Calculated properties

## WIn2TlO3F3 (R3)
GGA-PBEsol results
effective mass of electrons: 0.55 m_e